optB86b-vdW on r2SCAN geometries run on IrSi (iridium monosilicide) in Pnma, no. 62, dissolved W, rich limits set by the pure elements or spontaneous vacancies, ignoring other compounds (remark: the same calculation in r2SCAN missed its lab check; this route is in doubt) finished: equilibrium activation energy of diffusion by Ir vacancies, from its most stable site (Ir-rich) = 5.29 eV, equilibrium activation energy of diffusion by Ir vacancies, from its most stable site (Si-rich) = 3.38 eV